Computed values

Crystal & Space group & System & Functional & Remark & Result \\
\hline
a-InGaZnO$_4$ (cooling rate 3 K/ps) & - & O atom (bonded to 2 In, 1 Ga and 1 Zn; 3.94 Å from the defect) at an O vacancy holding one H (charge +1; as H on metal; the missing O was bonded to 2 Ga and 1 Zn; nearest metals Ga at 1.8 Å, Ga at 2.0 Å, Zn at 2.7 Å, Zn at 2.9 Å and Zn at 3.2 Å) & DFT-r2SCAN & not checked against measurements; a learned potential made the glass; without the cell's charged background, about 0.2 eV higher per unit of positive charge; with the core hole its sign may differ & initial-state O 1s binding energy relative to the average for oxygen in the defect-free film 0.07 eV; initial-state O 1s core-level shift (CLS) from the same atom's binding energy in the pristine structure -0.29 eV \\
gas-phase reaction WHCl3 → WCl2 + HCl & - & - & ωB97M-V//PBE0-D3(BJ) & not checked against measurements; spin-contaminated; the products need a change of spin & H$_{TS}$ − H$_{reactants}$ at 298 K, single step 294.6 kJ/mol; activation Gibbs energy ΔG‡ at 298 K and 1 bar for a single step 288 kJ/mol; activation Gibbs energy ΔG‡ at 500 K and 1 bar for a single step 284 kJ/mol; activation Gibbs energy ΔG‡ at 700 K and 1 bar for a single step 280 kJ/mol \\
yttrium-doped wurtzite Al$_{0.83}$Sc$_{0.17}$N (2.08% of cation sites) & - & stress-free, one quasi-random Al39Sc8YN48 cell, uniform polarization reversal through the layered hexagonal structure & DFT-r2SCAN & the same calculation in r2SCAN+rVV10 missed its lab check; real films switch at far lower fields & intrinsic coercive field from the maximum slope of the switching path, forward 22.0 MV/cm; intrinsic coercive field from max. dE/dP along the path, backward switching 22.3 MV/cm \\
SiCl$_4$ on hydroxylated β-phase Ga$_2$O$_3$(010), 5.8 terminal and 5.8 bridging OH per nm² & - & coverage 0.73 per nm², intact & r2SCAN+rVV10 & at best metastable, as a reacted form is lower in r2SCAN+rVV10; a bond of the surface opens & shortest bond from adsorbate Cl to surface Ga 2.44 Å; shortest bond from adsorbate Si to surface O 1.75 Å; O-H(surf)···Cl hydrogen bond length (shortest, H···Cl) 2.00 Å; maximum adsorption-induced Si–Cl bond length change 0.308 Å \\
clean Ru(0001) & - & reaction Hf(NMe2)4 → C8H23HfN4* + H* (by C-H scission; Hf(NMe2)4 = tetrakis(dimethylamido)hafnium) at a full inhibitor layer of 2,2,6,6-tetramethyl-3,5-heptanedione (enol) (bound by Hthd → C11H19O2* + ½ H2; 1.9 per nm²), 1.57 nm² cell, gas at 10 Pa & transition-state theory on rev-vdW-DF2//r2SCAN+rVV10 & not checked against measurements; a product has no bond to the surface, and might desorb; assumes that the H is carried off; with estimated vibrations & log10 of the site-normalised net rate (s⁻¹) at 150 °C, parallel reactions not considered -17.1; log10 of the site-normalised net rate (s⁻¹) at 250 °C, parallel reactions not considered -15.1; log10 of the site-normalised net rate (s⁻¹) at 350 °C, parallel reactions not considered -13.7 \\
P solute at the Σ5(210)[001] STGB in fcc Rh & - & substituting for Rh 1.1 Å from the boundary plane, one solute atom per 0.81 nm² & DFT-r2SCAN & this method missed its lab check & solute segregation energy, referenced to a substitutional site in bulk Rh (negative values favour segregation) -1.77 eV \\
SiH2(NEt2)2 adsorbed on 4H-SiC(0001), with one OH on each top Si atom & - & coverage 0.56 per nm², intact & r2SCAN+rVV10 & not checked against measurements; an idealized termination & E$_{ads}$ (negative for stable adsorption) -0.66 eV \\
NCl$_2$⁺ + Br + 2e⁻ channel in electron ionization of gaseous NCl$_2$Br & - & - & CCSD(T)//ωB97X-D3(BJ) & not checked against measurements & 0 K thermochemical threshold energy 11.04 eV \\
bixbyite In2O3 & Ia-3 & Al on In's site, S6-symmetric In site, charge +2, no free-carrier scattering, 1e20 defects/cm³ & PBEsol (partly with r2SCAN force constants) + T-matrix and Boltzmann transport & the same calculation in r2SCAN missed its lab check on dopants that give free carriers; the defect's scattering is probably a little low; rough, as an atom is too loosely held to be harmonic & k$_L$ (T = 300 K, boundary scattering length 20 nm) 2.97 W/m·K; k$_L$ (T = 300 K, boundary scattering length 100 nm) 4.44 W/m·K; k$_L$ (T = 300 K, boundary scattering length 1000 nm) 7.04 W/m·K \\
wurtzite ZnO & P6$_3$mc & lithium–hydrogen defect pair (Li$_{Zn}$–H$_{i}$), charge 0, C3v symmetry, local vibrational mode: the 2nd highest of 5, a bend or wag of H across its bond to O, 2-fold degenerate & PBEsol at r2SCAN's lattice & - & harmonic frequency ω 678 cm-1 \\
amorphous In-Ga-Zn oxide (In:Ga:Zn = 1:1:2) & - & Zn atom (neighbours O at 1.92, 1.97 and 2.04 Å; H at 1.67 Å; nearest metal In at 3.07 Å; 1.67 Å from the defect) at an O vacancy holding one H (charge -1; as H on metal; the missing O was bonded to 3 In and 1 Zn; nearest metals Zn at 1.9 Å, In at 2.2 Å, In at 2.6 Å, In at 3.1 Å and Zn at 3.7 Å) & r2SCAN ΔSCF & not checked against measurements; a learned potential made the glass; metals trap two of the electrons, and in HSE06 such forms are almost never as stable as charge +1; includes a lasting rearrangement of the glass; without the cell's charged background, about 0.2 eV higher per unit of positive charge & E$_B$(Zn 2p) − ⟨E$_B$(Zn 2p, defect-free film)⟩ 0.30 eV \\
single Mo adatom at an Zn-substituted close-packed step of Mo(110), with every second edge atom replaced by Zn & - & - & DFT-PBEsol & the same calculation in r2SCAN+rVV10 missed its lab check on barriers; the adatom is metastable, as it's lower once it enters or rearranges the surface; the added element's arrangement is assumed & terrace migration energy for hopping, upper terrace 0.621 eV; edge-diffusion activation barrier at the lower step edge (hop mechanism) 0.750 eV; step-edge crossing barrier for a downward hop, referenced to the adatom at the upper edge 2.325 eV; excess energy of the hop-down transition state over the terrace-hop transition state 2.174 eV; E$_a$ for step descent by exchange (initial state at the upper step edge) 0.522 eV; E$_{ES}$ (exchange), descent saddle relative to terrace saddle 0.372 eV \\
TiSi$_2$ & Fddd & Cl substituting for Ti in an off-center position, with a the shortest axis and c the longest & DFT-PBEsol & not checked against measurements & formation energy relative to the most stable Cl site in the extreme Ti-rich limit, where a native defect has zero formation energy 5.18 eV; formation energy relative to the most stable Cl site in the extreme Si-rich limit, where a native defect has zero formation energy 0.00 eV; formation energy relative to the most stable Cl site, at the midpoint of the chemical potential range 2.53 eV \\
amorphous Si$_3$N$_4$ surface with 4.3 NH$_2$ and 4.3 NH groups per nm² & - & surface N atom (bonded to 3 Si; 3.7 Å below the adsorbate-free surface's top heavy atom) beside intact adsorbed Zr(NMe2)4, coverage 0.86 per nm² & PBEsol ΔSCF on r2SCAN+rVV10 geometries & its lab check passed, but had no case like this; one small patch, and a learned potential made the glass; the surface is metastable, as it has a lower form; partly dissociated, with a bond stretched by over 18%; a bond of the surface opens & binding energy E$_b$ of the nitrogen 1s level with respect to the vacuum level of the surface without adsorbates (calibrated to one measured line) 401.34 eV; N 1s CLS relative to the substrate component 0.17 eV \\
amorphous In-Ga-Zn oxide (In:Ga:Zn = 4:1:1) & - & O atom (neighbours In at 2.09 Å (which has 4 O), Zn at 2.22 Å (5 O), In at 2.22 Å (5 O), In at 2.28 Å (6 O)), defect-free, quenched sample 4 & HSE06 ΔSCF on r2SCAN geometries & not checked against measurements; a learned potential made the glass & E$_B$(O 1s) − ⟨E$_B$(O 1s, defect-free film)⟩ 0.42 eV \\
diamond cubic Si & - & zinc–sodium defect pair (Zn$_{Si}$–Na$_{i}$), in its lowest form at each charge & DD-r2SCAN & - & ε(0/-) − E$_v$ 0.29 eV; pressure coefficient of ε(0/-1) − E$_V$ -7 meV/GPa; pressure coefficient of E$_C$ − ε(0/-1) -10 meV/GPa \\
amorphous HfO$_2$ with 6.7 OH/nm² & - & reaction [C4H9O3P]H* + Hf(NMe2)4 → [C4H9O3P]Hf(NMe2)3* + HNMe2 (Hf(NMe2)4 = tetrakis(dimethylamido)hafnium) at a full inhibitor layer of butylphosphonic acid (bound by BuPO3H2 + OH* → PC4H10O3* + H2O; 3.3 per nm²), less one molecule per cell,, 1.19 nm² cell & optB88-vdW//r2SCAN+rVV10 & not checked against measurements; one patch of a glass that a learned potential made & ΔE, separated reactants → adsorbed products -2.14 eV; E(separated products) − E(separated reactants) -1.15 eV \\
amorphous Ga-Zn mixed oxide with a molar Ga-to-Zn ratio of 2:1 & - & Ga atom (bonded to 5 O; 3.85 Å from the defect) at interstitial H (charge +1; as a hydroxyl; nearest metals Ga at 2.2 Å, Ga at 2.3 Å, Ga at 2.6 Å, Ga at 2.8 Å and Ga at 3.4 Å) & LAK on r2SCAN geometries & such values missed their lab check; a learned potential made the glass & ⁷¹Ga quadrupole coupling constant (C_Q) 16.5 MHz \\
Zn substituting for one Co atom 1.9 Å beneath the (0001) surface of ferromagnetic Co & - & - & r2SCAN+rVV10 on rescaled rev-vdW-DF2 geometries & the same calculation in rev-vdW-DF2 missed its lab check on pure metals & incorporation energy of Zn in place of Co with respect to crystalline Zn and ferromagnetic crystalline Co 0.39 eV; E$_{seg}$ (vs. equivalent site 4.0 Å deep, negative when this site is preferred) 0.13 eV \\
SiO$_2$ on 4H-SiC(0001) and (000-1) (model 3) & - & added C atom (bonded to 1 O at 1.36 Å, 1 C at 1.45 Å and 1 Si at 1.95 Å; 0.4 Å into the amorphous SiO2 from the interface at the C face (000-1) of 4H-SiC) at interstitial C (charge -1; spin moment 1 μB; 0.4 Å into the amorphous SiO2 from the interface at the C face (000-1) of 4H-SiC) in a stack & PBEsol ΔSCF on HSE06 geometries & atoms' shifts narrowly missed their lab check; one small model of the interface; a lower structure may be missing; includes this model's interface dipole & ΔE$_{init}$(C 1s) relative to the mean binding energy inside defect-free 4H-SiC 1.21 eV; final-state shift ΔE$_{final}$(C 1s) vs. the mean line inside defect-free 4H-SiC 0.19 eV \\
Mn on free-standing graphene with a quadruple vacancy formed by removing one C and its three nearest neighbours & - & where it lands & r2SCAN+rVV10 & this method missed its lab check & perpendicular distance from the mid-plane of the sheet 0.00 Å \\
gas-phase reaction Ti(OMe)4 → Ti(OMe)3 + OMe & - & - & a collision-limit estimate on CCSD(T)//PBE0-D3(BJ) & not checked against measurements & maximum possible log10 k∞ at 200 °C, k∞ in s⁻¹ -23.1; maximum possible log10 k∞ at 300 °C, k∞ in s⁻¹ -15.5; maximum possible log10 k∞ at 400 °C, k∞ in s⁻¹ -10.0 \\
alpha-quartz SiO2 & P3221 & Al on Si's site next to C on O's site, charge +3, atom: Al with 4 O at 1.67 to 1.94 Å and 1 Si at 2.63 Å, part of the defect & DFT-r2SCAN & - & ground-state q$_{Bader}$(Al) 2.49 e \\
hydrogen incorporated interstitially at the coincidence phase boundary between (111)-oriented Al$_3$Sc and N-terminated, (111)-oriented TiN & - & most stable site, one solute atom per 0.87 nm², matched at 1:4 surface cells, rotated by 0°, TiN strained by -3.4% and -3.4% & DFT-r2SCAN & an idealized interface, with no sites tried inside the TiN & nearest Al neighbor distance of the H solute 1.83 Å; nearest Sc neighbor distance of the H solute 1.84 Å; nearest N neighbor distance of the H solute 2.42 Å; Bader charge of the H solute -0.99 e; site volume of the H solute from Voronoi tessellation 9.3 Å^3 \\